Computed values

Within r2SCAN, monoclinic Y₂SiGeO₇ (space group P2₁/m, no. 11) is found to have an electron band mass of 0.52 mₑ.